{"formula": "Sr2TiSnO6", "sg": "Fm-3m, No. 225", "xc": "DFT (PBEsol)", "a [Å]": 7.955, "volumetric mass density [g/cm³]": 5.776, "average nearest-neighbour interatomic distance [Å]": 2.127, "shortest Sn nearest-neighbour distance [Å]": 2.033, "longest Sn bond length in the first coordination shell [Å]": 2.033}
{"formula": "Cu2Sb", "sg": "P4/nmm", "case": "-1% uniaxial strain along [110]", "xc": "PET-OMAD-S (machine-learned potential)", "elastic strain energy [meV/atom]": 0.420, "tension-positive uniaxial stress [GPa]": -0.876}
{"formula": "CuSb2Au", "sg": "Cmmm, No. 65", "case": "on the lattice of AgSb2Au", "xc": "DFT (PBE)", "DOS near EF (about ±0.2 eV) [states/eV per atom]": 0.425, "mean Fermi speed [10⁵ m/s]": 11.04}
{"formula": "HfGeSi2O8", "sg": "Imm2, No. 44", "case": "at 5 GPa", "xc": "AM05", "reciprocal of the direction-averaged inverse hole effective mass [m₀]": 1.538}